First-principles data

NiCu7 (Fm-3m) by r²SCAN → mean Bader basin volume (Ni) 11.6 Å³, mean Bader basin volume (Cu) 11.2 Å³
intermetallic BaSr9Ca2 (P4/mmm) by r²SCAN → mean Bader charge (Ba) 0.46 e, mean Bader charge (Sr) 0.23 e, mean Bader charge (Ca) -1.28 e